r²SCAN+rVV10 run on TlAg₂InS₄ (space group I-4) finished: shear modulus μ = 12 GPa, Young's modulus = 35 GPa